First-principles data

1. adsorbate-free Rh(111), Ti atom (in Cl3Ti; bonded to 3 Cl, and to 3 Rh of the surface) of the adsorbed product of the step TiCl4 → TiCl3* + Cl*, adsorbate coverage of 1.01 per nm²: RPBE ΔSCF on r²SCAN+rVV10 geometries (remark: its lab check passed, but had no case like this; its calibration, in a metal, may not carry over; the product may have lower forms; less sure for a transition metal in a compound) Ti 2p3/2 XPS peak position on a Fermi-referenced binding-energy scale calibrated with one measured line 454.99 eV
2. TiN(001)/a-Ta2O5/TiN(001) stack with 5.2 extra O atoms per nm², Ti atom (bonded to 5 N at 1.94 to 2.13 Å; in the electrode's outer plane) in a stack: PBEsol ΔSCF on r²SCAN geometries (remark: atoms' shifts narrowly missed their lab check; one small model of the interface) Fermi-level-referenced Ti 2p3/2 binding energy (calibrated with one measured line) 455.79 eV, Ti 2p CLS vs. mean BE inside the electrode 0.29 eV, initial-state Ti 2p binding-energy shift with respect to the average line position in the electrode interior 0.23 eV, final-state contribution to the Ti 2p core-level shift relative to the mean line inside the electrode 0.06 eV
3. bare TiN(100), surface Ti atom (bonded to 5 N, and to C of the adsorbate; 0.1 Å above the adsorbate-free surface's top heavy atom) beside intact adsorbed pyridine, coverage 0.86 per nm²: PBEsol ΔSCF on r²SCAN+rVV10 geometries (remark: its lab check passed, but had no case like this; its calibration, in a metal, may not carry over) Ti 2p3/2 XPS peak position on a Fermi-referenced binding-energy scale calibrated with one measured line 454.92 eV
4. chlorinated rutile TiO2(110), with 2.6 terminal Cl and 2.6 bridging Cl per nm², surface Ti atom (bonded to 4 O and 2 Cl; 2.6 Å below the surface's top heavy atom): PBEsol ΔSCF on r²SCAN+rVV10 geometries (remark: its lab check passed, but had no case like this; its calibration, in a metal, may not carry over; less sure, as electrons probably drifted into a level that the hole pulls down; less sure for a transition metal in a compound) binding energy E_b of the titanium 2p3/2 level with respect to the vacuum level on a scale anchored to one measured peak 463.65 eV
5. TiSi2(001) (Strukturbericht C54, clean surface), surface Ti atom (bonded to 8 Si, and to N of the adsorbate; level with the adsorbate-free surface's top heavy atom) beside intact adsorbed N2H4, adsorbate coverage of 0.64 per nm²: r²SCAN ΔSCF on r²SCAN+rVV10 geometries (remark: its lab check passed, but had no case like this; the thin slab distorts; the surface is metastable, as it has a lower form; its calibration, in a metal, may not carry over) Ti 2p3/2 XPS peak position on a Fermi-referenced binding-energy scale calibrated with one measured line 453.99 eV
6. m-phase HfO2(010) film between TiN(001) contacts with 3.7 added oxygen atoms per square nanometer, Ti atom (bonded to 1 H at 1.92 Å and 5 N at 1.99 to 2.16 Å; bonded to the added H; 2.1 Å into the electrode from the electrode's outer plane) at interstitial H (2.7 Å into the electrode from the electrode's outer plane) in a stack: LAK ΔSCF on r²SCAN geometries (remark: atoms' shifts narrowly missed their lab check; one small model of the interface) Fermi-level-referenced Ti 2p3/2 binding energy (calibrated with one measured line) 454.74 eV, Ti 2p CLS vs. the average BE in the defect-free electrode interior -0.09 eV
7. monoclinic ZrO2(010) between TiN(001) electrodes with 5.5 more O per nm², Ti atom (bonded to 3 O at 1.89 to 2.07 Å and 4 N at 2.16 to 2.41 Å; 0.7 Å outside the electrode's outer plane) in a stack: PBEsol ΔSCF on r²SCAN geometries (remark: atoms' shifts narrowly missed their lab check; one small model of the interface) Fermi-level-referenced Ti 2p3/2 binding energy (calibrated with one measured line) 456.82 eV, Ti 2p CLS vs. mean BE inside the electrode 1.33 eV, initial-state Ti 2p binding-energy shift with respect to the average line position in the electrode interior 1.30 eV, final-state contribution to the Ti 2p core-level shift relative to the mean line inside the electrode 0.03 eV